Calculated properties

At the PBEsol level, the (1 0 0) facet of VTaC2 (C2/m) (6.5 Å thin film) shows a surface energy σ of 1.68 J m-2. At the r2SCAN level, the (0 0 1) facet of MnSe2O5 (C2/c) (7.6 Å thin film) shows a surface energy σ of 0.24 J m-2. At the r2SCAN level, the (1 1 0) facet of Rh4Pt5 (I4/mmm) (11.6 Å thin film) shows a surface energy σ of 2.19 J m-2. At the HSE06 level, the (100) surface of SmRh2Ge2 (I4/mmm) (4.1 Å film) (remark: doubtful: it includes the strain energy of another functional's geometry) shows a surface energy σ of 1.46 J m-2. At the r2SCAN level, the (10-10) surface of Cd3SSeTe (P63mc) (7.5 Å film) shows a surface energy σ of 0.26 J m-2. According to EAM (force field), the (100) surface of MgTiNi (P4/nmm) (7.5 Å film) has a surface energy σ of 1.11 J m-2. According to N12, the (0 0 1) facet of CdSe (P42/mnm) (8.6 Å thin film) (remark: doubtful: it includes the strain energy of another functional's geometry) has a surface energy σ of 0.24 J m-2. According to WC, the (0 1 0) facet of Ag3Cd2BiO6 (C2/m) (10.1 Å thin film) has a surface energy σ of 0.62 J m-2.